Simulation summary

crystal & case & theory & remark & thermochemical threshold energy at 0 K [eV] \\
\hline
the gas-phase dissociative electron attachment e⁻ + SiMe3(CF3) → SiMe2(CF3) + CH3⁻ & - & B2GP-PLYP-D3(BJ)//ωB97X-D3(BJ) & not checked against measurements & 3.97 \\
the gas-phase dissociative electron attachment e⁻ + iPrOH → (CH3)2COH + H⁻ & parent molecule: isopropanol & CCSD(T)//ωB97X-D3(BJ) & not checked against measurements & 3.27 \\
gas-phase ion-pair formation e⁻ + AlMe2(OPh) → AlMe2⁺ + OPh⁻ + e⁻ & - & B2GP-PLYP-D3(BJ)//ωB97X-D3(BJ) & not checked against measurements & 8.26 \\
gas-phase ion-pair formation e⁻ + ReO2(NMe2) → ReO2⁻ + NMe2⁺ + e⁻ & - & B2GP-PLYP-D3(BJ)//ωB97X-D3(BJ) & not checked against measurements; a ground state's spin is unsure; the ion is taken intact, though it has a lower isomer & 11.09 \\
gas-phase DEA channel Hf(GeH$_{3}$)Cl$_{3}$ + e⁻ → HfCl$_{3}$⁻ + GeH$_{3}$ & - & ωB97M-V//ωB97X-D3(BJ) & not checked against measurements & 1.28 \\
gas-phase dissociative ionization e⁻ + MoMeF5 → MoMeF4⁺ + F + 2 e⁻ & - & CCSD(T)//ωB97X-D3(BJ) & not checked against measurements; some of this molecule's thresholds have a large triples correction; a ground state's spin is unsure & 12.51 \\
gas-phase ion-pair dissociation e⁻ + H$_{2}$O → OH⁻ + H⁺ + e⁻ & - & B2GP-PLYP-D3(BJ)//ωB97X-D3(BJ) & not checked against measurements & 16.76 \\
gas-phase dissociative ionization e⁻ + RhCp(CO)(PMe3) → Rh(CO)(PMe3) + Cp⁺ + 2 e⁻ & - & B2GP-PLYP-D3(BJ)//ωB97X-D3(BJ) & not checked against measurements & 12.27 \\